Computed values

compound	symmetry	method	result
NiPd2Si4	C2/m	r²SCAN	average distance d_avg from Pd to the 8 nearest atoms 2.561 Å; average distance d_avg from Ni to the 8 nearest atoms 2.377 Å
Ni2PdSi4	Cm	r²SCAN	average distance d_avg from Pd to the 8 nearest atoms 2.514 Å; average distance d_avg from Ni to the 8 nearest atoms 2.399 Å
NiPd5Sn8	P1	r²SCAN	average distance d_avg from Pd to the 8 nearest atoms 2.780 Å
Pd2PtSn4	C2/m	PBEsol	average distance d_avg from Pd to the 8 nearest atoms 2.765 Å